Within hybrid DFT (HSE06), the Sn_{Ga}–V_{N} pair in hexagonal gallium(III) nitride (charge +1, spin 1/2, about C1 symmetry, nucleus: Ga with 4 N at 1.93 to 1.95 Å, 6.51 Å from the atom with the most spin) (remark: the isotropic part lacks core polarization) is found to have a gallium-69 hyperfine parameter along the principal axis of weakest coupling of 45.2 MHz, a gallium-69 hyperfine parameter along the principal axis of second-strongest coupling of 45.4 MHz and a gallium-69 hyperfine parameter along the principal axis of strongest coupling of 52.0 MHz.